HSE06 hybrid DFT predicts that Cs3ZnCl5 (I4/mcm) has a theoretical band gap of 5.88 eV.

r2SCAN meta-GGA gives Cs2CdS2 (Ibam) a magnetic moment of 0.00 μB/atom.

HSE06 hybrid DFT predicts that K₂Na₂Zn₂PbGe (Pmmn) has a theoretical band gap of 0.26 eV.

r2SCAN meta-GGA gives Li₃GdSb₂ (P3̄m1) a volume of 21.6 Å³/atom.

HSE06 hybrid DFT predicts that HfOF₂ (I4₁22) has a theoretical least direct gap of 7.26 eV.

DFT (PBE) gives CsTlI₄ (Cmcm) a formation energy of -0.74 eV/atom.

HSE06 hybrid DFT predicts that LiIO₄ (P2/c) has a theoretical least direct gap of 2.95 eV.

r2SCAN meta-GGA predicts that PtAl₂Te₄ (I4/m) has a density of 5.93 g/cm³, an energy above competing phases of 113 meV/atom and a cohesive energy of 3.59 eV/atom.

PBEsol, harmonic predicts that MgNi(CO₃)₂ (R3̄) has a lowest optical phonon at Γ (negative if imaginary) by PBEsol of 216 cm⁻¹, a highest phonon at Γ without the LO shift by PBEsol of 1432 cm⁻¹, a lowest phonon among the waves that double the cell (negative if imaginary) by PBEsol of 118 cm⁻¹, a most imaginary phonon (negative, or 0 if there is none) by PBEsol of 0 cm⁻¹, a top of the phonon spectrum by PBEsol of 1543 cm⁻¹ and a mean phonon frequency by PBEsol of 577 cm⁻¹.

DFT (PBE) predicts that LuNiAl₂ (Cmcm) has a shear modulus of 62 GPa and a Young's modulus of 153 GPa.

r2SCAN meta-GGA predicts that Tl₂MnSe₄ (I4̄c2) has a formation energy of -0.38 eV/atom.

r2SCAN meta-GGA gives double perovskite Y₂CoRuO₆ a spin polarisation of a current along its best direction of 0.0 %, a largest altermagnetic splitting of 0.00 eV, a mean altermagnetic splitting of 0.000 eV and a lead of the best altermagnetic order over the best other of -44.0 meV per magnetic atom.

r2SCAN meta-GGA predicts that perovskite BaZrS3 (Pnma) has a volume of 25.2 Å³/atom.

r2SCAN meta-GGA gives K₂PbO₂ (Cm) a magnetic moment of 0.00 μB/atom.

r2SCAN meta-GGA gives Li₃BaCd (Cm) a magnetic moment of 0.06 μB/atom.

r²SCAN+U predicts that Tl2CrCl4 (Cmce) (remark: the magnetic order is undecided) has a largest atomic moment of 3.46 μB, a magnetisation of 0.23 T and a lead of parallel spins over the best other order of 0.3 meV per magnetic atom.

r²SCAN+U+V predicts that Li₂Mn₃O₂F₄ (P4̄m2) (element: Mn) has a mean U by linear response in r2SCAN of 5.15 eV and a mean V to the ligands by linear response in r2SCAN of 0.96 eV.

HSE06 hybrid DFT gives NaPS2 (Cc) a formation energy of -0.67 eV/atom.

r2SCAN meta-GGA predicts that Ni15Al4Sn (P4/mmm) (remark: the magnetic order is undecided) has a magnetic moment of 0.19 μB/atom.

r2SCAN meta-GGA predicts that Mn3Ga2O8 (P-1) (remark: the magnetic order is undecided) has a magnetic moment of 0.85 μB/atom.

r2SCAN meta-GGA gives BaIrPtGe₂ (P4/nmm) a bulk modulus of 67 GPa.

r2SCAN meta-GGA gives Ta2W3Si4 (P21/c) a density of 12.81 g/cm³, a cohesive energy of 6.70 eV/atom and a states at Fermi level of 0.623 per eV per atom.

r²SCAN+rVV10 gives LiNbO3-type FeGaO3 (R3c) a volume of 9.8 Å³/atom.

r²SCAN+U gives spinel CoCr₂O₄ a density of 5.18 g/cm³ and an energy above competing phases of -81 meV/atom. Experimentally, CoCr2O4 (Fd-3m) has a density of 5.14 g/cm³ (cubic).